Computed values

1. MgTe [R-3m], +0.5% biaxial strain in the (0001) plane: v2-sregTM computed E_gap 2.2 eV [measured: unstrained MgTe (zincblende, F-43m): band gap = 3.4 eV (direct, low temperature)]
2. Sr2Ni3 [Immm]: GGA-PBEsol computed E_gap 0.0 eV
3. KLa₂NbO₆ [C2/m]: HSE06 computed E_gap 5.3 eV
4. GeNb₃C₃Sn [Pmm2], biaxially strained by +1.5% in the (001) plane, cell otherwise fixed: HSE12s computed E_gap 0.0 eV
5. Ba2ZrNbO6 [Fm-3m], at 2 GPa: GGA-PBEsol computed E_gap 0.0 eV
6. Cs2AuAs [Cmcm]: HSE06 computed E_gap 1.5 eV
7. BeCdGe₂As₄ [I-4]: r²SCAN computed E_gap 0.6 eV
8. LiO₂Cl [C2/c]: HSE06 computed E_gap 4.1 eV
9. HfNiSi₂ [Pmn2₁]: HSE12s computed E_gap 0.0 eV
10. CoFCl [P2₁/m]: r2SCAN+rVV10 computed E_gap 1.5 eV
11. delafossite YCuO₂ [R-3m], biaxially strained by +2% in the (11-20) plane, cell otherwise fixed: HSE06 computed E_gap 3.9 eV [measured: unstrained YCuO2 (phase not stated): optical gap = 3.5 eV]
12. ReRhCoSi [F-43m], using the MnRhCoSi cell parameters: HISS computed E_gap 0.0 eV